DFT results

Hf3WO8 in No. 1 was studied in DFT (PBE), where its mean W–neighbor distance (7 nearest neighbors) equals 2.105 Å. Zr3WO8 in No. 1 was studied in DFT (PBEsol), where its mean W–neighbor distance (7 nearest neighbors) equals 2.074 Å.